Calculated properties

Crystal & Space group & System & Method & Remark & Result \\
\hline
YBiO4 & P2/c & - & DFT (r2SCAN) & without LO-TO splitting & highest optical phonon frequency at Γ 635 cm^-1 \\
barium magnesium platinum silicide BaMgPt2Si & #119 & - & DFT-PBEsol & - & DOS within ~0.2 eV of E_F 0.542 states/eV per atom; G_Hill 21.98 GPa; VRH Young's modulus 61.02 GPa; elastic constant C11 112.8 GPa; elastic constant C12 76.55 GPa; elastic constant C13 79.82 GPa \\
Y2CS & R3m & -1.5% biaxial strain in the (11-20) plane & DFT (r2SCAN) & - & strain energy per atom 6.649 meV/atom; average of the two in-plane principal stresses (tension taken as positive) -3.721 GPa \\
infinite-layer SrCuO2 & - & ε_biax = -0.8% in the (001) plane & DFT (r2SCAN) & - & atomic volume 13.0 Å^3/atom \\
TiTaSi3C5 & #156 & - & v2-sregTM & - & DOS within ~0.2 eV of E_F 0.399 states/eV per atom \\
vanadium indium nitride V2In2N & #166 & - & DFT-PBEsol & - & lowest optical phonon frequency at Γ (imaginary shown as negative) 54.25 cm^-1 \\
manganese zinc selenide MnZn3Se4 & #111 & - & hybrid DFT (HSE06) & - & net magnetic moment μ 0.00 μB/atom \\
V4IrAu & P4/mmm & - & DFT (r2SCAN) & - & atomic volume 14.1 Å^3/atom \\